The (10-12) surface plane of Al2Cr3Ti (space group #164) was studied in r2SCAN, where its surface energy equals 2.02 J/m².